Simulation summary

| compound | space group | system | theory | remark | result |
|---|---|---|---|---|---|
| wurtzite AlN | - | interstitial phosphorus (Pᵢ) diffusion, path: the lowest for long-range travel, charge -1 | GGA-PBEsol | not checked against measurements | diffusion energy barrier 1.30 eV; migration volume ΔVm = ∂Em/∂P 0.5 Å^3; strain derivative of the migration barrier for biaxial strain in the (001) plane (tensile positive) -63 meV/%; min. dE_m/dε over orientations (uniaxial stress ∥ [100], tensile ε > 0) -71 meV/%; highest change in migration barrier per unit tensile strain over all orientations, uniaxial stress along [100] 75 meV/% |
| Zr | P6₃/mmc | silicon diffusion via vacancies, occupying the Zr lattice site, associated with a missing Zr atom | PBEsol on r²SCAN geometries | not checked against measurements | Em in the (001) plane 1.33 eV; upper bound on the barrier to 3D long-range migration, Em 1.42 eV; highest saddle-point energy for solute jumps, relative to the most stable solute–vacancy pair 1.33 eV; solute–vacancy binding energy (positive = attractive) 0.15 eV |
| CaSi2 | R-3m | Ca-Si divacancy | RPBE | the same calculation in r2SCAN missed its lab check on diffusion in compounds; a lower path may exist | Em along c 2.69 eV; Ea of diffusion along [001], formation energy included, stoichiometric material at 300 °C 4.49 eV |
| diffusion of the Si vacancy along the coincidence interface of Si-terminated NiSi2(111) with Ti-terminated TiN(111) | - | matched at 7:12 surface cells, rotated by 10.9°, TiN strained by -2.8% and -2.8% | r²SCAN | this method missed its lab check; an idealized interface | migration barrier along [1̄01] 1.55 eV; migration barrier along [12̄1] 1.55 eV; lowest-direction migration energy relative to bulk 0.17 eV; migration barrier in the easiest direction minus the bulk's, plus the segregation energy 0.29 eV |